Simulation summary

At the perturbation theory (r2SCAN) level, wurtz-stannite Cu2MgSiS4 shows an electronic dielectric constant supplied to AMSET of 6.0.
At the perturbation theory (r2SCAN) level, stannite copper magnesium tin sulfide shows an electronic dielectric constant supplied to AMSET of 7.7.